* gaseous W(CO)5(thf), name: pentacarbonyl(tetrahydrofuran)tungsten: ωB97X-D3(BJ) widest angle at tungsten between W–C and W–O bonds 180 deg
* monoclinic-phase HfO2(001) capacitor with Ti3AlC(001) electrodes, O atom (bonded to 3 Hf at 2.01 to 2.12 Å; 2.9 Å from the defect's centre; 3.4 Å into the monoclinic HfO2(001) from the electrode's outer plane) at N on O's site (1.7 Å into the monoclinic HfO2(001) from the electrode's outer plane) in a stack: r²SCAN ΔSCF (remark: atoms' shifts narrowly missed their lab check; one small model of the interface; atoms move off their sites; the stack's own moments are left out) O 1s chemical shift relative to the same atom in the absence of the defect -0.15 eV